Computed values

compound, space group, functional, result
ordered NaBeP0.5As0.5, "P-6m2, hexagonal", PET-OMat-S (machine-learned potential), G_Hill 35.46 GPa; Hill-averaged Young's modulus 85.36 GPa; second-order elastic constant C11 159.7 GPa; second-order elastic constant C12 40.00 GPa; second-order elastic constant C13 8.00 GPa; second-order elastic constant C33 60.37 GPa
BaBiAsO6, "P312, trigonal", BEEF-vdW, G_Hill 36.24 GPa; Hill-averaged Young's modulus 94.49 GPa; second-order elastic constant C11 169.9 GPa; second-order elastic constant C12 81.94 GPa; second-order elastic constant C13 41.01 GPa
CsCl-type ScCu, -, PET-OMAD-S (machine-learned potential), G_Hill 40.73 GPa; Hill-averaged Young's modulus 106.2 GPa; second-order elastic constant C11 126.0 GPa; second-order elastic constant C12 72.51 GPa; second-order elastic constant C44 53.98 GPa; Γ-point frequency of the computational cell's topmost phonon branch 228.9 1/cm
RbAg2Cl3, Immm, SevenNet-l3i5 (machine-learned potential), G_Hill 7.32 GPa; Hill-averaged Young's modulus 19.94 GPa; Voigt-Reuss-Hill Poisson ratio ν_VRH 0.363; longitudinal sound velocity vl (polycrystalline) 2.899 km s⁻¹; polycrystalline transverse sound velocity 1.346 km s⁻¹; θD^el 148.8 K